{"formula": "monoclinic HfO2(001) on amorphous SiO2", "case": "mean line of the regular Hf atoms inside the monoclinic HfO2 in a stack", "xc": "PBEsol ΔSCF on HSE06 geometries", "remark": "one small model of the interface", "difference of the Hf 4f binding energy from that of gaseous HfF4 (the solid's counted from the valence band maximum of monoclinic HfO2, and the gas's from the vacuum level) [eV]": -10.58}
{"formula": "V_O in a TiN(001)/a-Al₂O₃/TiN(001) stack", "case": "d = 2.0 Å from the electrode's outermost plane, interface 2, 2 Al + 1 Ti coordination, 8.6×10¹³ cm^-2", "xc": "r2SCAN", "remark": "one site in one model; not checked against measurements", "defect formation energy, EF set by the metal electrode, μ from the total energy of the O₂ molecule [eV]": 6.06, "scavenging energy of this site's O into the electrode onto an inner N site, the displaced N moving towards or into the interface (negative if favorable) [eV]": 6.76, "scavenging energy for moving this site's O into an existing N vacancy in the electrode (negative = favourable) [eV]": 1.45, "ΔE(O: this site → nearer interface), negative if favorable [eV]": 1.66}
{"formula": "amorphous SiO₂ with 4.1 OH/nm²", "case": "reaction O-[C3H9Si]* + Ta(NMe2)5 → O-Ta(NMe2)4* + [C3H9Si]NMe2 (Ta(NMe2)5 = pentakis(dimethylamido)tantalum) at a full inhibitor layer of (dimethylamino)trimethylsilane (bound by SiMe3(NMe2) + H* → SiC3H9* + C2H7N; 2.8 per nm²), less one molecule per cell,, 1.45 nm² surface unit cell, gas-phase pressure of 10 Pa", "xc": "transition-state theory on rev-vdW-DF2//r2SCAN+rVV10", "remark": "not checked against measurements; a higher saddle may lie on the way; one patch of a glass that a learned potential made; the slab has a lower form; with estimated vibrations", "log10 of the site-normalised net rate (s⁻¹) at 150 °C, parallel reactions not considered": -35.2, "log10 of the site-normalised net rate (s⁻¹) at 250 °C, parallel reactions not considered": -29.4, "log10 of the site-normalised net rate (s⁻¹) at 350 °C, parallel reactions not considered": -25.4}
{"formula": "P42/nmc-phase ZrO₂ whose cation sites are 6.25% Yb and whose O sites are 1.56% vacant, the vacancies compensating the dopant", "case": "no applied stress, one SQS realization with cell contents Zr₃₀Yb₂O₆₃", "xc": "r2SCAN+rVV10", "remark": "this method missed its lab check", "average low-frequency dielectric constant at constant strain": 40.7, "smallest principal static relative permittivity, strain-clamped": 20.5, "intermediate principal static dielectric constant at constant strain": 50.3, "maximum principal value of the clamped static dielectric tensor (constant strain)": 51.3}
{"formula": "an O vacancy holding one H in amorphous InGaZnO4 of low density (4.75 g/cm³)", "case": "charge 0, with H bonded to Ga at 1.59 Å, Zn at 2.02 Å, and 2.46 Å from the nearest O", "xc": "r2SCAN", "remark": "a learned potential made the glass", "net charge on H by Bader partitioning [e]": -0.43}
{"formula": "monoclinic HfO₂", "sg": "P2₁/c", "case": "Si–Sn defect pair (SiHf–SnHf), charge 0, atom: Sn with 6 O at 2.00 to 2.12 Å, part of the defect", "xc": "r2SCAN ΔSCF", "remark": "such values missed their lab check, which had only other elements", "Sn 3d core-level binding energy shift relative to substitutional Sn on the Hf site in charge state 0 [eV]": 0.05, "Sn 3d initial-state CLS vs. Sn_Hf (q = 0) [eV]": -0.01, "final-state contribution to the Sn 3d core-level shift relative to Sn on the Hf site in charge state 0 [eV]": 0.06}
{"formula": "the reaction SiHF* → SiF* + H* on Rh(111)", "xc": "RPBE//rev-vdW-DF2", "remark": "the saddle is mainly another motion than the bond's breaking", "activation energy (Ea) relative to the adsorbed reactant state [eV]": 0.01}
{"formula": "SiGe (F-43m) with In on 3.7% of the Si sites (8.7×10²⁰ cm⁻³)", "case": "ordered alloy, periodic array of neutral dopants, at the undoped r2SCAN lattice, no spin-orbit coupling", "xc": "TASK on r2SCAN geometries", "remark": "the same calculation in HSE06 missed its lab check", "rigid-band optical mass of the undoped host at the same hole density [mₑ]": 0.301, "unscreened intraband plasma energy ħω_p of the dopant-free host with the Fermi level rigidly shifted to the same hole density [eV]": 1.99}
{"formula": "cubic Mo", "sg": "Im3̄m", "case": "suspended (100)-oriented film, 2.37 nm in thickness,, 15-monolayer film, J ∥ [011], 300 K", "xc": "RPBE on rescaled r2SCAN geometries", "remark": "not checked against measurements", "ballistic conductance per width G/W at -0.2 eV relative to the Fermi level [G₀/nm]": 24.6, "ballistic conductance per width G/W at -0.1 eV relative to the Fermi level [G₀/nm]": 23.4, "ballistic conductance per width G/W at +0.1 eV relative to the Fermi level [G₀/nm]": 25.5, "ballistic conductance per width G/W at +0.2 eV relative to the Fermi level [G₀/nm]": 28.2}
{"formula": "electron-induced loss of a singly charged hydrogen cation from gas-phase As(O)H₂ leaving neutral As(O)H and 2 free electrons", "xc": "r2SCAN-D4//ωB97X-D3(BJ)", "remark": "not checked against measurements", "0 K thermochemical threshold energy [eV]": 15.46}
{"formula": "[Sc(C₃H₂O₄)(H₂O)₄]⁺(aq)", "case": "octahedral, singlet, ligand bound by 2 carboxyl O; ligand, in any protonation state: malonate", "xc": "B3LYP-D4/C-PCM with 12 explicit outer waters", "average bond distance between Sc and the carboxyl O of the ligand [Å]": 2.078, "d_avg(Sc–OH₂) [Å]": 2.135, "number of solute–outer water hydrogen bonds with the solute as donor": 8, "H-bond count with outer waters (solute as acceptor)": 3}
{"formula": "amorphous In-Ga-Zn oxide (In:Ga:Zn = 3:1:1)", "case": "In atom (bonded to 5 O; 2.95 Å from the defect) at interstitial H (charge -1; as a hydroxyl; nearest metals In at 2.4 Å, In at 2.5 Å, In at 2.9 Å, Ga at 2.9 Å and Ga at 3.3 Å)", "xc": "HSE06 on r2SCAN geometries", "remark": "such values missed their lab check, which had only other elements; a learned potential made the glass; metals trap two of the electrons, and in HSE06 such forms are almost never as stable as charge +1", "C_Q (e²qQ/h) of ¹¹⁵In [MHz]": 166}
{"formula": "gas-phase dissociative ionization e⁻ + MoMeF4 → MoMeF3⁺ + F + 2 e⁻", "xc": "CCSD(T)//ωB97X-D3(BJ)", "remark": "not checked against measurements", "0 K thermochemical threshold energy [eV]": 12.92}
{"formula": "bare TiN(100) surface", "case": "surface Ti atom (bonded to 5 N, and to O of the adsorbate; 0.1 Å below the adsorbate-free surface's top heavy atom) beside intact adsorbed H2O, coverage = 0.86/nm2", "xc": "r2SCAN ΔSCF on r2SCAN+rVV10 geometries", "remark": "its lab check passed, but had no case like this; its calibration, in a metal, may not carry over", "Fermi-referenced Ti 2p3/2 XPS binding energy calibrated to a single measured peak [eV]": 454.87}
{"formula": "hydrolytic cleavage of the gallium–phosphorus bond of the GaP model compound Ga(OH)₂(H₂O)-PH₂ by H₃O⁺ in aqueous acid", "case": "4 additional explicit water molecules, 1 M etchant, hydrolysis", "xc": "LC-ωPBE-D3(BJ)/SMD//B3LYP-D4", "remark": "this method missed its lab check; the change with temperature is unreliable; the metal has fewer neighbors than in many solids, so may react far more easily than its film; the metal may hold too few waters; ωB97M-V's barriers on metals are below measured ones", "per-bond log10 TST rate (rate in s⁻¹) for 1 M etchant at T = 80 °C": 4.7, "per-bond log10 TST rate (rate in s⁻¹) for 1 M etchant at T = 160 °C": 5.2}
{"formula": "gaseous Mo(PhEt)2", "case": "10 Pa in 100 Pa of N2, PhEt: ethylbenzene", "xc": "unimolecular rate theory on ωB97M(2)//PBE0-D3(BJ)", "remark": "the same calculation in ωB97M-V missed its lab check on main-group rates", "log10 of the upper-bound overall first-order rate of one-step unimolecular decomposition in s⁻¹ at 100 °C": -27.5, "log10 of the upper-bound overall first-order rate of one-step unimolecular decomposition in s⁻¹ at 200 °C": -17.5, "log10 of the upper-bound overall first-order rate of one-step unimolecular decomposition in s⁻¹ at 300 °C": -11.0, "log10 of the upper-bound overall first-order rate of one-step unimolecular decomposition in s⁻¹ at 400 °C": -6.4, "temperature at which the upper bound on the total single-step unimolecular decomposition rate constant reaches 0.01 s⁻¹ [°C]": 535}
{"formula": "tetragonal P42/nmc ZrO₂ with Lu and Ta substituting 12.5% and 12.5% of the cations, respectively", "case": "no applied stress, one SQS realization with cell contents Zr₂₄Lu₄Ta₄O₆₄", "xc": "LDA", "remark": "not checked against measurements", "shortest pseudocubic lattice parameter [Å]": 5.042, "intermediate-length cell edge in the pseudocubic setting [Å]": 5.060, "longest pseudocubic lattice constant [Å]": 5.105}
{"formula": "Si–O scission by H₃PO₄(aq) in [Si(OH)₃-OB(OH)₃]⁻ (borosilicate glass model)", "case": "microsolvated by 3 extra waters, 1 mol/L etchant, associative route", "xc": "ωB97M-V/C-PCM//B3LYP-D4", "remark": "this method missed its lab check; the change with temperature is unreliable", "per-bond log10 TST rate (rate in s⁻¹) for 1 M etchant at T = 80 °C": 3.2, "per-bond log10 TST rate (rate in s⁻¹) for 1 M etchant at T = 160 °C": 3.7}
{"formula": "monoclinic ZrO₂(1̄11), hydroxylated (4.5 bridging OH per nm²)", "case": "reaction O-H* + Mo(MeCp)(CO)2(NO) → O-Mo(CO)2(NO)* + MeCpH (Mo(MeCp)(CO)2(NO) = dicarbonyl(methylcyclopentadienyl)(nitrosyl)molybdenum), 1.33 nm² supercell", "xc": "ωB97M-V//r2SCAN+rVV10", "remark": "r2SCAN+rVV10 missed its lab check on barriers", "activation barrier from the adsorbed state [eV]": 1.60, "ΔE‡ relative to the separated reactants [eV]": 0.42}
{"formula": "the aqueous equilibrium [WO3F(OH)]²⁻ + HF ⇌ [WO2F2(OH)2]²⁻", "xc": "ωB97M-V/SMD//B3LYP-D4 with 12 explicit outer waters", "remark": "not checked against measurements, and ωB97M-V/SMD's mean absolute error on binding constants is 1.8 log units; a structure keeps a stray imaginary mode", "log10 equilibrium constant (25 °C)": 7.2, "standard free energy of reaction (ΔG°_r, 25 °C) [kJ mol⁻¹]": -41.0}
{"formula": "HO₂⁻-induced Al–N scission in Al(OH)₂(H₂O)-NHAl(OH)₂(H₂O) (a cluster mimicking AlN) in aqueous medium via a pathway that preserves the reagent's O–O bond", "case": "microsolvated by 3 extra waters, 1 mol/L etchant, metal binds the entering ligand first", "xc": "PBE0-D3(BJ)/SMD//B3LYP-D4", "remark": "this method missed its lab check; the metal has fewer neighbors than in many solids, so may react far more easily than its film; the metal may hold too few waters; ωB97M-V's barriers on metals are below measured ones; forms with a further bridge, which can be much lower, were left out", "overall free-energy barrier ΔG‡ (25 °C, largest climb from the reactants or any earlier minimum) [kJ mol⁻¹]": 70.7, "per-bond log10 TST rate (rate in s⁻¹) for 1 M etchant at T = 25 °C": 0.4}
{"formula": "Sn_W in W(100) (site depth 1.5 Å)", "xc": "BEEF-vdW on rescaled rev-vdW-DF2 geometries", "remark": "the same calculation in rev-vdW-DF2 missed its lab check on pure metals", "substitutional energy of Sn at the W site (reference states: crystalline α-Sn and W) [eV]": 1.49, "ΔE_seg (this site minus the equivalent site at 4.6 Å depth) [eV]": -0.75}
{"formula": "2H-AlN", "case": "interstitial Al (Alᵢ), charge 0, spin 1/2, about Cs symmetry, nucleus: N with 5 Al at 1.85 to 2.11 Å, 3.26 Å from the atom with the most spin", "xc": "HSE06", "smallest-magnitude principal value of the ¹⁴N hyperfine tensor [MHz]": 26.8, "principal component of A(¹⁴N) with the second-largest magnitude [MHz]": 26.9, "¹⁴N hyperfine A-tensor eigenvalue with the largest absolute value [MHz]": 35.2, "core spin-polarisation contribution to the ¹⁴N Fermi contact term [MHz]": -2.06}
{"formula": "α-Ge", "case": "Al–N defect pair (AlGe–NGe), experimental lattice constants, q = -2", "xc": "r2SCAN", "remark": "such values missed their lab check; one k-point can split like atoms by about 0.3 eV", "initial-state chemical shift of the Ge 2p binding energy with respect to the defect-free host, averaged over 2 atoms located 2.5 Å from the center of the defect [eV]": 0.00, "initial-state Ge 2p BE shift vs. pristine bulk (one atom, 2.8 Å from defect center) [eV]": -0.91, "initial-state Ge 2p BE shift vs. pristine bulk (one atom, 3.1 Å from defect center) [eV]": -1.07, "initial-state chemical shift of the Ge 2p binding energy with respect to the defect-free host, averaged over 2 atoms located 3.2 Å from the center of the defect [eV]": -0.70, "initial-state chemical shift of the Ge 2p binding energy with respect to the defect-free host, averaged over 2 atoms located 3.8 Å from the center of the defect [eV]": -0.47, "initial-state chemical shift of the Ge 2p binding energy with respect to the defect-free host, averaged over 2 atoms located 3.9 Å from the center of the defect [eV]": -0.46}
{"formula": "a-GaZnO (Ga:Zn = 1:2)", "case": "O atom (bonded to 4 Zn; 3.16 Å from the defect) at an O vacancy holding one H (charge +1; as H on metal; the missing O was bonded to 1 Ga and 3 Zn; nearest metals Ga at 1.8 Å, Zn at 1.9 Å, Zn at 2.4 Å, Zn at 3.0 Å and Zn at 3.2 Å)", "xc": "HSE06 on r2SCAN geometries", "remark": "such values missed their lab check; a learned potential made the glass", "electric quadrupole coupling constant C_Q of the O-17 nucleus [MHz]": 2.16}
{"formula": "the gas-phase reaction Al(hfac)Cl2 → Al(CF3C(O)CHCO)Cl2 + CF3", "case": "hfac: hexafluoroacetylacetonate", "xc": "a collision-limit estimate on ωB97M(2)//PBE0-D3(BJ) with Lindemann falloff", "remark": "not checked against measurements", "lg(k_upper / s⁻¹) at 300 °C, 100 Pa of N₂": -15.9}
{"formula": "bixbyite In₂O₃", "case": "vacancy on the O sublattice (VO), charge 0, atom: O with 4 In at 2.12 to 2.25 Å, 2.7 Å from the defect", "xc": "HSE06 ΔSCF on r2SCAN geometries", "remark": "such values missed their lab check; this charge is never the stable one in HSE06", "O 1s core-electron binding energy shift (ΔCEBE) relative to the pristine lattice [eV]": 0.01}
{"formula": "fluorinated α-Al2O3(0001), with 15.3 bridging F per nm²", "case": "recoil ejection of AlF from the surface, kick along the outward normal to the group AlF as a whole with ligands that it shared with its neighbours, which has 3 Al-O, 2 Al-F and 1 F-Al bonds to the surface and whose Al lies 0.84 Å below the highest atom, 1.37 nm² cell at 0 K", "xc": "r2SCAN molecular dynamics", "remark": "not checked against measurements; may be off, as the trajectory didn't conserve energy well", "estimated outward kinetic energy of the ejected AlF₃ after a recoil of 7.416 eV [eV]": 0.29}
{"formula": "a-Si₃N₄ surface bearing 4.3 NH₂ groups and 4.3 NH groups per nm²", "case": "reaction N-H* + Ru(EtCp)2 → N-Ru(EtCp)* + EtCpH (Ru(EtCp)2 = bis(ethylcyclopentadienyl)ruthenium) at a full inhibitor layer of butylamine (bound by BuNH2 → C4H11N*; 1.7 per nm²), 1.16 nm² supercell", "xc": "rev-vdW-DF2//r2SCAN+rVV10", "remark": "not checked against measurements; an unconfirmed saddle; its edge-sharing tetrahedra may be unusually reactive; one patch of a glass that a learned potential made; the slab has a lower form", "ΔE‡ relative to the separated reactants [eV]": 1.49, "activation barrier from the adsorbed state [eV]": 2.45, "inhibitor-induced shift in transition-state energy (inhibited minus uninhibited surface, each at its best site) [eV]": -0.14}
{"formula": "ScAl7N8", "sg": "Cm", "case": "Zn on Sc's site, an ordered alloy", "xc": "HSE06", "nearest-neighbour Zn–N distance, charge state 0 [Å]": 1.96, "zinc displacement from the lattice site in the 0 charge state [Å]": 0.06}
{"formula": "amorphous In-Ga-Zn oxide (In:Ga:Zn = 2:1:1)", "case": "O atom (bonded to 1 In, 1 Ga and 1 Zn; 3.05 Å from the defect) at an O vacancy (charge 0; the missing O was bonded to 1 In and 2 Ga; nearest metals Ga at 1.6 Å, Ga at 1.6 Å, In at 2.1 Å, Zn at 3.2 Å and In at 3.2 Å)", "xc": "r2SCAN", "remark": "not checked against measurements; a learned potential made the glass; with the core hole its sign may differ", "O 1s binding energy shift in the initial-state approximation, relative to the O mean in the pristine film [eV]": -0.05, "initial-state O 1s core-level binding energy shift relative to the same atom in the defect-free structure [eV]": -0.18}
{"formula": "dissociation of adsorbed CH₃CH(CH₃)OH into adsorbed CH₃C(CH₃)OH and H on Ru(0001) at an EtCp precoverage of 1.9 nm⁻²", "case": "surface cell area 1.59 nm²", "xc": "optB88-vdW//rev-vdW-DF2", "remark": "the same calculation in rev-vdW-DF2 missed its lab check on clean surfaces' barriers", "activation energy (Ea) relative to the adsorbed reactant state [eV]": 1.15}